Computed values

Task: estimate the DD-RSH-CAM result for an interstitial Na atom (Na(i)) in h-BN (No. 194).
Answer: distance from the Na atom to its nearest neighbour, N (charge +1) 2.36 Å and distance from the Na atom to its nearest neighbour, N (charge 0) 2.26 Å

Q: What does DD-RSH-CAM give for an interstitial Na atom (Na(i)) in hexagonal GaN?
A: The distance from the Na atom to its nearest neighbour, N (charge +1) is 2.12 Å.